With r²SCAN, we obtain for TiBa2PoO6 (space group Fm-3m) a distance to the next valence band of 1.42 eV. With r²SCAN, we obtain for ordered MgSe0.75S0.25 (space group Pm-3m) a distance to the next valence band of 0.00 eV.